When nitrogen incorporated on the oxygen sublattice next to a silicon antisite on the hafnium site in tetragonal hafnium silicate (HfSiO4) in I4_1/amd (in the q = +1 charge state) is calculated with r²SCAN (remark: such values missed their lab check), the initial-state ΔBE(O 1s) vs. defect-free crystal (single atom at r = 2.0 Å from defect center) is 2.36 eV, the initial-state ΔBE(O 1s) vs. defect-free crystal (single atom at r = 2.1 Å from defect center) is 0.99 eV, the initial-state O 1s core-level binding-energy shift relative to the perfect crystal (single atom 2.3 Å from the defect center, lower value of the 2 inequivalent sites at that distance) is 0.46 eV, the initial-state O 1s core-level shift (CLS, binding-energy scale) from pristine bulk for one atom in the shell 2.3 Å from the defect center, higher in value of the shell's 2 site classes is 0.54 eV, the initial-state O 1s core-level binding-energy shift relative to the perfect crystal (single atom 2.8 Å from the defect center, lower value of the 2 inequivalent sites at that distance) is -0.70 eV and the initial-state O 1s core-level shift (CLS, binding-energy scale) from pristine bulk for one atom in the shell 2.8 Å from the defect center, higher in value of the shell's 2 site classes is 0.77 eV.
When an O atom (bonded to 4 In; 3.32 Å from the defect) at an O vacancy holding one H (charge +1; as H on metal; the missing O was bonded to 4 In; nearest metals In at 2.2 Å, In at 2.3 Å, In at 2.3 Å, In at 2.6 Å and In at 3.9 Å) in amorphous form of In2O3 is calculated with r²SCAN (remark: such values missed their lab check; a learned potential made the glass), the ¹⁷O quadrupole coupling C_Q (eQV_zz/h) is 2.12 MHz and the electric-field-gradient (EFG) asymmetry η is 0.35.
When a substitutional gallium atom in cubic carbon (C) in Fd-3m (charge +1, spin 1, about C3v symmetry, nucleus: C with 4 C at 1.52 to 1.55 Å, 2.34 Å from the atom with the most spin, mean of 3 alike) is calculated with HSE06 (remark: probably depends on the cell's size), the A(¹³C) principal value (smallest in magnitude) is 3.55 MHz, the A(¹³C) principal value (second largest in magnitude) is 3.56 MHz, the largest-magnitude principal component of the carbon-13 HFC tensor is 10.3 MHz and the part of the ¹³C hyperfine constant a_iso due to core-electron spin polarization is -2.39 MHz.
We ran r²SCAN on an O atom (bonded to 4 In; 3.52 Å from the defect) at an O vacancy with one H 4.0 Å away (charge -1; as H on metal; the missing O was bonded to 4 In; the metals nearest to the vacant site are In at 1.7 Å, In at 1.9 Å, In at 2.0 Å, Zn at 3.7 Å and Ga at 3.8 Å) in amorphous oxide with a metal composition of In:Ga:Zn = 4:1:1 (remark: such values missed their lab check; a learned potential made the glass; metals trap two of the electrons, and in HSE06 such forms are almost never as stable as charge +1) and found that its ¹⁷O quadrupole coupling C_Q (eQV_zz/h) is 2.56 MHz and its electric-field-gradient (EFG) asymmetry η is 0.67.
We ran DD-PBE0 on HSE06 geometries on La on Zr's site next to interstitial H in monoclinic ZrO2 in P21/c (charge -1, spin 1/2, about C1 symmetry, nucleus: Zr with 7 O at 2.04 to 2.26 Å, 3.34 Å from the atom with the most spin) (remark: this charge is never the stable one) and found that its net spin within the atom's Voronoi cell is 0.053 electrons.
We ran r2SCAN on HSE06 geometries on cobalt incorporated on the titanium sublattice in anatase (titanium dioxide) (charge -2, spin 3/2, about C2 symmetry, nucleus: Ti with 6 O at 1.83 to 2.00 Å, 3.76 Å from the atom with the most spin, mean of 2 alike) (remark: hardly checked against measurements for such a metal; in a test radical the isotropic part was over 25% off the all-electron value) and found that its A_iso(⁴⁷Ti) is -0.53 MHz and its axial component of the ⁴⁷Ti hyperfine tensor, (A∥ − a_iso)/2 is -0.17 MHz.
We ran PBEsol on Be-doped Pbcn HfO2 (3.12 cat.% Be) with compensating O vacancies on 1.56% of O sites (εxx = εyy = 0% referred to the polar phase's (001) plane, this phase's own lowest-energy orientation, one SQS realization, Hf31BeO63) (remark: not checked against measurements) and found that its short lattice constant of the pseudocubic cell is 5.033 Å, its second-longest pseudocubic lattice parameter is 5.229 Å and its longest pseudocubic lattice parameter is 5.584 Å.
When gaseous ZrCl2(NH2) (name: amidodichlorozirconium) is calculated with G0W0@ωB97X-D3(BJ)//ωB97X-D3(BJ) (remark: not checked against measurements), the binding energy of the occupied level numbered 7 from the HOMO, degenerate sets counted once is 13.9 eV, the binding energy of the occupied level numbered 8 from the HOMO, degenerate sets counted once is 16.9 eV, the binding energy of the occupied level numbered 9 from the HOMO, degenerate sets counted once is 24.3 eV, the binding energy of the occupied level numbered 10 from the HOMO, degenerate sets counted once is 26.4 eV, the binding energy of the occupied level numbered 11 from the HOMO, degenerate sets counted once is 37.3 eV and the binding energy of the occupied level numbered 12 from the HOMO, degenerate sets counted once is 37.9 eV.
When an ordered monolayer of the sulfonic acid C4H10O3S (R-SO3H → RSO3* + ½ H2, R = butyl) on bare (110)-oriented NiAl surface (surface density 3.46 molecules per nm², 2 in each cell) is calculated with rev-vdW-DF2 (remark: this kind of calculation missed its lab check), the monolayer thickness (top atom of the uncoated surface to top atom of the molecules, excluding H) is 6.5 Å.
We ran HISS on an aluminum antisite on the nitrogen site in aluminum nitride (AlN) (net spin moment: 3 μB for charge +1, 2 μB for charge 0) (remark: the carrier changes its orbital on the way; such barriers missed their lab check, and real ones can be far lower) and found that its ΔEb for e⁻ capture (Marcus), initial charge state +1 is 0.91 eV.
We ran r²SCAN on Al on Si's site next to a vacancy of O in ZrSiO4 in I41/amd (charge +1) (remark: such values missed their lab check, which had only other elements) and found that its initial-state ΔBE(Zr 3d) vs. defect-free crystal (single atom at r = 2.8 Å from defect center) is 0.34 eV, its initial-state ΔBE(Zr 3d) vs. defect-free crystal (single atom at r = 3.3 Å from defect center) is 0.07 eV and its initial-state ΔBE(Zr 3d) vs. defect-free crystal (single atom at r = 3.5 Å from defect center) is 0.53 eV.
We ran BEEF-vdW on rev-vdW-DF2 geometries on an ordered monolayer of the phosphonic acid C8H19O3P (R-PO(OH)2 → RPO3H* + ½ H2, R = octyl) on Rh(111) (clean surface) (surface density 4.02 molecules per nm², 1 in each cell) (remark: this kind of calculation missed its lab check; such changes were mostly too negative) and found that its Φ_coated − Φ_uncoated is -1.43 eV.
We ran HSE06 on r2SCAN geometries on an O atom (bonded to 2 Ga and 1 Zn; 3.16 Å from the defect) at an O vacancy (charge +2; the missing O was bonded to 1 In, 2 Ga and 1 Zn; nearest metals Zn at 2.2 Å, Ga at 2.3 Å, Ga at 2.3 Å, In at 2.5 Å and Ga at 3.3 Å) in amorphous oxide with a metal composition of In:Ga:Zn = 2:3:1 (remark: such values missed their lab check; a learned potential made the glass; includes a lasting rearrangement of the glass) and found that its ¹⁷O quadrupole coupling C_Q (eQV_zz/h) is 5.73 MHz.
When the reaction O-H* + ZrBr4 → O-ZrBr3* + HBr (first ligand exchange) on monoclinic HfO2(-111) bearing 2.3 terminal OH and 2.3 bridging OH per nm² (hydroxylated) (cell area 1.31 nm²) is calculated with RPBE//r2SCAN+rVV10 (remark: r2SCAN+rVV10 missed its lab check on barriers; a barrierless path may exist; a higher saddle may lie on the way; a lower path may exist; other bonds change too; the path ends above the lowest product, and the step's own rise may be far lower), the overall barrier Eb (biggest climb from any state to a downstream state, up to and including desorption) is 0.64 eV.
We ran HSE06 on oxygen incorporated on the nitrogen sublattice next to hydrogen in an interstitial position in β-silicon nitride (N site in a shell of 3 Si, mean radius 1.74 Å, charge states -1 and -2 with net moments of 1 μB and 0 μB respectively, the -1 state being metastable) (remark: one charge is never the lowest (negative U); it has rearranged away from the named sites; the pair isn't bound at some charges; such energies were too low in their lab check) and found that its vertical optical transition energy for electron ionization at q = -2 is 3.65 eV and its photon energy of vertical emission on hole capture at charge -2, if radiative is 2.11 eV.
We ran PBEsol ΔSCF on r2SCAN+rVV10 geometries on a C atom (bonded to O and 3 C) of intact adsorbed tBuOH on adsorbate-free Ru (0001) facet (adsorbed at a surface density of 0.99 × 10¹⁴ per cm²) (remark: its lab check passed, but had no case like this) and found that its EB(C 1s) (EF = 0, calibrated to one experimental line) is 286.78 eV.
When an In atom (bonded to 6 O; 3.49 Å from the defect) at an O vacancy holding one H (charge -1; as H on metal; the missing O was bonded to 4 In; nearest metals In at 2.1 Å, In at 2.2 Å, In at 2.3 Å, In at 2.4 Å and Ga at 2.7 Å) in amorphous In-Ga oxide (In:Ga = 2:1) is calculated with r²SCAN (remark: such values missed their lab check, which had only other elements; a learned potential made the glass; it may ionize in a larger cell; metals trap two of the electrons, and in HSE06 such forms are almost never as stable as charge +1; the sign means little, as η is near 1), the ¹¹⁵In NMR quadrupolar coupling parameter C_Q is -94 MHz and the electric-field-gradient (EFG) asymmetry η is 0.97.
We ran r²SCAN on an O atom (bonded to 1 Ga and 2 Zn; 3.04 Å from the defect) at an O vacancy with one H 2.2 Å away (charge -1; as H on metal; the missing O was bonded to 1 In and 3 Zn; the metals nearest to the vacant site are Zn at 1.5 Å, In at 1.9 Å, Zn at 2.4 Å, Zn at 2.5 Å and Zn at 3.7 Å) in amorphous oxide with a metal composition of In:Ga:Zn = 2:1:2 (remark: not checked against measurements; a learned potential made the glass; metals trap two of the electrons, and in HSE06 such forms are almost never as stable as charge +1; without the cell's charged background, about 0.2 eV higher per unit of positive charge; with the core hole its sign may differ) and found that its initial-state chemical shift of the O 1s binding energy from its mean in the defect-free film is -0.02 eV and its initial-state chemical shift of the O 1s XPS binding energy from the same atom's defect-free value is -0.07 eV.
When an O atom (bonded to 1 In and 2 Ga; 2.99 Å from the defect) at an O vacancy (charge 0; the missing O was bonded to 1 In, 1 Ga and 1 Zn; nearest metals Ga at 1.5 Å, In at 1.6 Å, Zn at 2.2 Å, Ga at 3.3 Å and Ga at 3.6 Å) in amorphous In-Ga-Zn oxide (In:Ga:Zn = 1:4:1) is calculated with LAK on r2SCAN geometries (remark: such values missed their lab check; a learned potential made the glass), the ¹⁷O quadrupole coupling C_Q (eQV_zz/h) is 5.03 MHz.
When an O atom (neighbours Zn at 1.96 Å (which has 4 O), Zn at 2.09 Å (4 O), In at 2.11 Å (5 O), In at 2.30 Å (5 O)) in amorphous InGaZnO4 of low density (5.53 g/cm³) (defect-free, quenched sample 7, 1 eV broadening, energy scale calibrated to ZnO's measured peak) is calculated with r2SCAN with half a core hole (remark: not checked against measurements; a learned potential made the glass), the peak absorption cross section at the oxygen K edge (1st peak out of 2) is 1.10 Mb and the maximum cross-section σ_max of O K-edge absorption peak 2 of 2 is 1.21 Mb.
When germanium at the coincidence-lattice interface of molybdenum (110) with the oxygen-terminated (0001) face of α-quartz SiO2 (most compressed Mo site substituted (one solute per 1.19 nm²), 17:6 commensurate cells, misorientation 4.7°, SiO2 strains -0.9% and -4.3%) is calculated with r²SCAN (remark: not checked against measurements; an idealized interface, with no sites tried inside the SiO2; the partner has distorted), the E_seg vs. substitutional solute in bulk Mo (E_seg < 0: segregation favored) is -0.09 eV.
When an O atom (bonded to 2 Ga and 2 Zn; 3.30 Å from the defect) at interstitial H (charge +1; as a hydroxyl; nearest metals Ga at 2.4 Å, Ga at 2.5 Å, Zn at 2.5 Å, Ga at 2.6 Å and Ga at 3.4 Å) in a-Ga-Zn-O (cation ratio Ga:Zn = 2:1) is calculated with r²SCAN (remark: not checked against measurements; a learned potential made the glass; includes a lasting rearrangement of the glass; without the cell's charged background, about 0.2 eV higher per unit of positive charge; with the core hole its sign may differ), the initial-state chemical shift of the O 1s binding energy from its mean in the defect-free film is -0.10 eV and the initial-state chemical shift of the O 1s XPS binding energy from the same atom's defect-free value is 0.04 eV.
When BF3(ads) on freestanding ML-WSe2 (adsorbed as the whole molecule, 0.66 per square nanometre) is calculated with ωB97M-V//r2SCAN+rVV10 (remark: not checked against measurements), the adsorption energy (negative if bound) is -0.25 eV.
We ran r2SCAN + harmonic transition-state theory on a Si•(Si₂Ge) dangling bond near the HfO2/SiO2/Si0.75Ge0.25(001) interface with the Si0.75Ge0.25 held to the Si in-plane lattice (0.4 Å into the Si0.75Ge0.25 from interface 1, the upper (001) face of Si0.75Ge0.25 against SiO2, total charge -1, reaction: Si-H → H in one of that atom's back bonds) (remark: one path at one site in one model; the bonds that change differ from those named; only H's modes are counted; no tunnelling; the same calculation in HSE06 missed its lab check) and found that its H/D KIE for the reverse step at 125 °C is 1.4 and its H/D KIE for the reverse step at 400 °C is 1.4.
We ran harmonic transition-state theory on r2SCAN+rVV10//rev-vdW-DF2 on Ir(cyclo[CCH2CH2CHCHCH2CH2CH])(methylcyclopentadienyl)* → Ir(methylcyclopentadienyl)* + cyclo[CCH2CH2CHCHCH2CH2CH]* on the Ir(211) surface (remark: the same calculation in rev-vdW-DF2 missed its lab check on barriers; an adsorbate's ring lies on the surface, and has nearly left its metal) and found that its log10(k1/s⁻¹), forward step, T = 200 °C is 12.3, its log10(k1/s⁻¹), forward step, T = 300 °C is 12.3 and its log10(k1/s⁻¹), forward step, T = 400 °C is 12.4.
We ran rev-vdW-DF2 on an adatom of Cl on free-standing monolayer SnO (remark: not checked against measurements) and found that its binding energy of the free neutral atom to the sheet (positive if bound) is 2.07 eV.
When a Ga atom (neighbours O at 1.83, 1.84 and 1.90 Å; H at 1.61 Å; nearest metal Zn at 2.99 Å; 1.61 Å from the defect) at an O vacancy holding one H (charge +1; as H on metal; the missing O was bonded to 2 Ga and 2 Zn; nearest metals Zn at 1.8 Å, Ga at 1.9 Å, Ga at 2.4 Å, Zn at 2.4 Å and Ga at 3.5 Å) in amorphous oxide with a metal composition of In:Ga:Zn = 1:3:6 is calculated with r2SCAN ΔSCF (remark: not checked against measurements; a learned potential made the glass; without the cell's charged background, about 0.2 eV higher per unit of positive charge), the Ga 2p core-level binding energy shift relative to the Ga average in the defect-free film is 0.54 eV.
When the etch reaction CuCl(s) + SMe2(g) → CuCl(SMe2)(g) of bulk crystalline CuCl in F-43m is calculated with r2SCAN+rVV10, the overall reaction energy per removed atom is 0.53 eV.
We ran r2SCAN with a full core hole on an O atom (of a hydroxyl; neighbours In at 2.12 Å (which has 6 O), In at 2.14 Å (6 O); H at 0.978 Å; 0.98 Å from the defect) at interstitial H (charge +1; as a hydroxyl; nearest metals Zn at 2.3 Å, In at 2.5 Å, In at 2.6 Å, In at 2.8 Å and In at 2.9 Å) in a-In-Zn-O (cation ratio In:Zn = 1:2) (remark: such values missed their lab check; a learned potential made the glass) and found that its E_onset(with defect) − E_onset(without defect) for the same atom's O K-edge absorption is 1.86 eV and its O K-edge absorption centroid shift relative to the same atom without the defect is 0.98 eV.
We ran ωB97M-V/C-PCM//B3LYP-D4 on the cleavage of the Sn–O bond by aqueous HF2⁻ in the Sn(OH)3-OSn(OH)3 cluster model of SnO2 (extra explicit waters: 6, etchant: 1 M, path: new group binds to the metal first) (remark: this method missed its lab check; includes the metal's uptake of water; the metal may hold too few waters; forms with a further bridge, which can be much lower, were left out) and found that its free energy of intermediate 3 with respect to the isolated reactants at 25 °C (bond not yet cleaved, metal bearing a new group other than water) is -130.5 kJ mol⁻¹ and its relative Gibbs energy of the post-reaction complex (25 °C, separated reactants as zero) is -167.6 kJ mol⁻¹.
We ran optB88-vdW on rev-vdW-DF2 geometries on an ordered monolayer of the thiol C7H8S (R-SH → RS* + ½ H2, R = benzyl) on bare Cu(100) (4.51 molecules per nm², 2 per cell) (remark: not checked against measurements; noisy by about 0.05 eV) and found that its surface work function prior to functionalisation is 4.83 eV.
We ran ωB97M-V//ωB97X-D3(BJ) on the ligand redistribution MoO2Cl2(g) + GeH4(g) → MoH(O)2Cl(g) + GeH3Cl(g) (remark: not checked against measurements) and found that its ΔH‡(298 K) relative to separated reactants on the singlet surface is 119.7 kJ mol⁻¹.